formula & theory & remark & result \\
\hline
Mo(110) surface reaction step MoO$_{2}$Cl$_{2}$(s) + AlH$_{2}$(s) → AlH$_{2}$Cl(s) + MoO$_{2}$Cl(s), with (s) denoting an adsorbed surface species & harmonic transition-state theory on RPBE//rev-vdW-DF2 & close to its periodic image, so may depend on the cell's size; only an estimate, as no saddle converged & log10 of the forward rate constant in s⁻¹ (200 °C, per site at unit coverages) 6.9; log10 of the forward rate constant in s⁻¹ (300 °C, per site at unit coverages) 8.0; log10 of the forward rate constant in s⁻¹ (400 °C, per site at unit coverages) 8.7; log10 of the backward rate constant in s⁻¹ (300 °C, per site at unit coverages) 3.2 \\
CH$_{2}$C(C)C(CH$_{2}$)O(ads) → CH$_{2}$CO(ads) + CH$_{2}$CC(ads) on Ru(10$\bar{1}$1) & harmonic transition-state theory on RPBE//rev-vdW-DF2 & - & log10 of the forward rate constant in s⁻¹ (200 °C) 8.7; log10 of the forward rate constant in s⁻¹ (300 °C) 9.6; log10 of the forward rate constant in s⁻¹ (400 °C) 10.2; log10 of the backward rate constant in s⁻¹ (300 °C, per site at unit coverages) 5.8 \\